{"compound": "ZrTiPt2Si4", "space_group": "C2/m", "system": "periodic 2/2 multilayer", "method": "r2SCAN meta-GGA", "mean bond length at the Zr site for 10-fold coordination [Å]": 2.921, "mean bond length at the Ti site for 10-fold coordination [Å]": 2.879}
{"compound": "Ba3STeSe", "space_group": "P2/c", "system": "2 + 2 superlattice", "method": "SOGGA11-X", "calculated energy gap [eV]": 4.04}
{"compound": "BaSrNi6", "space_group": "R-3m", "system": "periodic 1/1 multilayer", "method": "DFT (PBEsol)", "average volume per atom [Å³/atom]": 18.1}
{"compound": "CrTi2HfC2N2", "space_group": "Cm", "system": "periodic 2/2 multilayer", "method": "DFT (PBEsol)", "near-Fermi-level density of states (DOS, window half-width ≈ 0.4 eV) [states/eV per atom]": 0.354, "spin polarization ratio near the Fermi energy [%]": 5.08, "largest on-site spin moment [μB]": 1.880}
{"compound": "YScTa2Ir4Sb4", "space_group": "Pm", "system": "periodic 1/1 multilayer", "method": "DFT (PBEsol)", "calculated energy gap [eV]": 0.73}
{"compound": "TmPtSb", "space_group": "F-43m", "method": "HSE12", "remark": "doubtful: the run may have ended in a false, metastable or unconverged electronic or spin state", "total magnetic moment per atom [Bohr magnetons per atom]": 0.65}
{"compound": "MgAl2Se2S2", "space_group": "C2", "system": "1 + 1 superlattice", "method": "HSE06 hybrid DFT", "average volume per atom [Å³/atom]": 23.8}
{"compound": "Zn2SnGeAs4", "space_group": "Pc", "system": "2 + 2 superlattice", "method": "PET-OMAD-S (machine-learned potential)", "remark": "doubtful: a label or description may not fit the structure that was computed", "formation energy per atom [eV/atom]": -0.13}
{"compound": "Nb2Pd3Pt3", "space_group": "Pmmm", "system": "periodic 1/1 multilayer", "method": "r2SCAN meta-GGA", "ρ_calc [g/cm³]": 14.65, "mean nearest-neighbour (NN) spacing [Å]": 2.774, "lattice parameter a [Å]": 3.920, "unit-cell parameter b [Å]": 3.926, "unit-cell parameter c [Å]": 8.030, "mean bond length at the Pd site for 12-fold coordination [Å]": 2.793}
{"compound": "MnSeS", "space_group": "P-3m1", "system": "periodic 2/2 multilayer", "method": "r²SCAN+rVV10", "calculated energy gap [eV]": 0.00}
{"compound": "CoPdPt6Si2Ge2", "space_group": "Pm", "system": "periodic 1/1 multilayer", "method": "PET-OMat-S (machine-learned potential)", "formation energy per atom [eV/atom]": -0.46}
{"compound": "Hg4SrAs2", "space_group": "R-3m", "method": "DFT (PBEsol)", "formation energy per atom [eV/atom]": -0.22}